Calculations on MoReS₃Se [P6̄m2, No. 187] (+1% biaxial strain in the (0001) plane) with PBE+D3(BJ) yield a mean atomic volume of 17.8 Å3/atom.
With DFT-PBE, we obtain for CdZn₄S₄Te [R3m, No. 160] an a-axis length of 4.019 Å, a unit-cell parameter c of 49.56 Å, a D_calc of 4.525 g cm⁻³ and an average nearest-neighbor distance of 2.407 Å.